[DFT (PBEsol)] LaGd2Al3F18 (Immm, #71): mean Gd–neighbor distance (6 nearest neighbors) = 2.215 Å